ordered CsBr0.5Cl0.5(11-20) (#166), 7.5 Å film by HSE06@PBE -> electron affinity 1.3 eV
ordered Hf0.5Ti0.5SSe (#156), P-on-Se substitution (next to 3 Hf), 1 in 8 by GGA-PBEsol -> calculated gap between filled and empty levels 0.000 eV
NTaZr, film, in (100) orientation,, about 8 Å thick, with Al for the outermost Zr by GGA-PBEsol -> density of states within about 0.2 eV of the Fermi level 0.505 states/eV per atom
CdO4Pb3 (#99), two-dimensional crystal, 2 layers by rev-vdW-DF2 -> electron effective mass 0.48 m_e
ordered GaSb0.5As0.5 (#25), Ge-on-Sb substitution, under -0.8% of biaxial strain in the (100) plane ({110} on the underlying cubic axes), 25% Ge by GGA-PBEsol -> lattice constant a 4.144 Å, lattice constant b 4.132 Å, lattice constant c 5.854 Å, mean distance from the doped site to its 4 nearest neighbours 2.451 Å, change in volume per atom -1.625 %
In4P3Sb (I-42m), neutral H interstitial, 32-atom cell, from the pure elements by GGA-PBE (remark: doubtful: it includes the strain energy of another functional's geometry) -> formation energy 1.5 eV
Mo6C5 (C2/m), (110) surface, 4.4 Å film by LDA (remark: doubtful: it includes the strain energy of another functional's geometry) -> surface energy 2.8 J/m2
InGaAl2O6 (R3), Si substituting for In, 1 in 4 by PBE+D3(BJ) -> calculated widest gap near the Fermi level 3.278 eV, calculated gap between filled and empty levels 0.000 eV
InGa5Te5Se (Cm), sheet, 2 layers by PBE+D3(BJ) -> cleavage energy 0.3 J/m2
Mo2S4SeTeW, two-dimensional crystal by HSE (remark: doubtful) -> ionization potential 5.6 eV
InP by LDA -> bulk modulus 71 GPa [experiment: bulk modulus = 71 GPa (cubic)]
Si4TaTi (#22), In-on-Si substitution (10-fold site), 1 in 24 by GGA-PBEsol -> lattice constant a 4.815 Å, lattice constant b 8.294 Å, lattice constant c 8.602 Å, mean distance from the doped site to its 10 nearest neighbours 2.752 Å, change in volume per atom 1.873 %
Si4TaW, film, in (010) orientation,, about 8 Å thick ({001} on the underlying tetragonal axes), with Al for the outermost Si by GGA-PBEsol (remark: doubtful) -> density of states within about 0.2 eV of the Fermi level 0.510 states/eV per atom
SnGe3Si2N8 (Pm), neutral Ge vacancy (site 2 of 3), 28-atom cell by PBE+D3 -> net spin moment of the cell 4 μB, largest spin moment on one atom 0.340 μB
ordered Mo0.5W0.5PBr, two-dimensional crystal by HSE (remark: doubtful) -> electron affinity 2.8 eV
Al6As4SbP (C222), neutral H interstitial, 24-atom cell by r²SCAN -> largest shift of a host atom 0.419 Å
MgIrAl2 (Fm-3m), Ni substituting for Mg, 1 in 8 by LDA -> density of states within about 0.4 eV of the Fermi level 0.302 states/eV per atom
TeO2 (P43212), (001) surface, 5.6 Å film by PBE+D3(BJ) -> ionization potential 6.1 eV
FeSTe (#31) by SevenNet-l3i5 (machine-learned potential) -> shear modulus (Hill average) 50.06 GPa, Young's modulus (Hill average) 133.9 GPa, highest zone-centre vibration of the computed cell 352.6 cm⁻¹, energy of mixing from FeTe2 and FeS2 in the Pnnm structure 89.33 meV/atom, Poisson's ratio (Hill average) 0.337, longitudinal speed of sound in a polycrystal 5.385 km/s
AlGaO3(11-20) (#161), 7.3 Å film by LDA -> ionization potential 7.3 eV
orthorhombic F2Pb(010), 7.8 Å film by rVV10 (remark: doubtful: it includes the strain energy of another functional's geometry) -> surface energy 0.5 J/m2
Li2N2Zr (#164), neutral Zr vacancy, 45-atom cell by revPBE -> largest spin moment on one atom 0.206 μB
BrPRu2S2 (#4), Te-on-Br substitution, 1 in 4 by r²SCAN (remark: doubtful) -> density of states within about 0.4 eV of the Fermi level 0.260 states/eV per atom
MnP-type PdSi(100) (#62), 11.2 Å film by GGA-PBE -> density of states within about 0.2 eV of the Fermi level 0.417 states/eV per atom
AlGaInN3 (#156), neutral Ga vacancy, 24-atom cell by GGA-PBEsol -> mean outward shift of the defect site's first shell of neighbours 0.116 Å, largest shift of a host atom 0.128 Å
ordered Si0.875Ge0.125 (#215), P-on-Ge substitution, 1 in 4 by HSE -> calculated widest gap near the Fermi level 0.869 eV, calculated gap between filled and empty levels 0.000 eV
ordered Zr0.5Ti0.5Si(100) (#31), 5.6 Å film by RPBE -> density of states within about 0.2 eV of the Fermi level 0.530 states/eV per atom
LiBC5 (Amm2), neutral B interstitial, 28-atom cell, from the pure elements by GGA-PBE -> formation energy 4.0 eV
Sn2SiGeO8 (Cmmm) by r²SCAN -> volume 10 Å³/atom
MoWO6 (P4mm), neutral W-on-Mo antisite, 32-atom cell by GGA-PBEsol -> mean outward shift of the defect site's first shell of neighbours 0.011 Å, largest shift of a host atom 0.018 Å
AgClGaSb (#160), neutral Ag vacancy, 28-atom cell, from the pure elements by PET-MAD-S 1.6 (machine-learned potential) -> formation energy -0.3 eV
AgCuSn (I4/mmm), Au substituting for Cu, 25% Au by revTPSS -> density of states within about 0.4 eV of the Fermi level 0.330 states/eV per atom